DFT results

Q: What does r2SCAN+SOC give for BaZnPb6 (P4/mmm)?
A: The density of states within about 0.2 eV of the Fermi level is 0.386 states/eV per atom.

Task: estimate the PET-OMAD-S (machine-learned potential) result for MgZr2ScRu2 (I4/mmm).
Answer: highest zone-centre vibration of the computed cell 275.3 cm⁻¹ and energy relative to the I4mm order -9.003 meV/atom

Task: estimate the HSE06 result for K2Cd2STeSe (Cm) (ε_biax = +0.75% in the (001) plane).
Answer: calculated band gap 2.19 eV

Q: What does LDA give for Li2InNiF8 (Cmmm)?
A: The largest spin moment on one atom is 0.777 μB.

Task: estimate the rev-vdW-DF2 result for oxygen (O) (I4/mmm) (pressure: 4 GPa).
Answer: density of states within about 0.2 eV of the Fermi level 0.377 states/eV per atom and mean Fermi velocity 5.705 10⁵ m/s

Q: What does HSEsol give for KLaSn2O6 (P4/mmm)?
A: The calculated band gap is 3.04 eV.

Experimentally, SnS2 (berndtite, P-3m1) has a density of 4.5 g/cm³ (synthetic).
Q: What does HSE06+D3 give for stannic sulfide (SnS2) (P21/c)?
A: The density is 3.447 g/cm³, the mean distance to the nearest neighbour is 2.399 Å, the lattice constant a is 6.343 Å, the lattice constant b is 8.828 Å, the lattice constant c is 6.398 Å and the β of the conventional cell is 100.5 °.

Q: What does N12 give for Sn7Ge6Si (R3m)?
A: The calculated band gap is 0.00 eV.

Task: estimate the LDA result for TaCuTe5 (Cmcm).
Answer: volume 26.0 Å³/atom

Task: estimate the HSE06 result for Sr2LuIn3O8 (R-3m).
Answer: calculated smallest direct gap 3.490 eV

As measured, BiFeO3 (perovskite) has a saturation moment per atom of 0.01 μB (in a saturating field, 5 K, weak ferromagnetism of canted antiferromagnet, epitaxial film, SQUID magnetometry).
Task: estimate the HSE06 result for rhombohedral bismuth iron oxide (R3c) (ε_biax = -1% in the (11-20) plane).
Answer: magnetic moment 0.00 μB/atom

Q: What does HSE06 give for CdWN2 (P63/mmc) (cell parameters taken from ZnWN2) (remark: doubtful)?
A: The electron effective mass is 0.34 m_e.